According to r²SCAN, La2Al4SnSi3 (space group Amm2, no. 38) has a bulk elastic modulus of 73 GPa.

At the PBEsol level, Pd8Te (space group I4/mmm) shows a bulk elastic modulus of 187 GPa.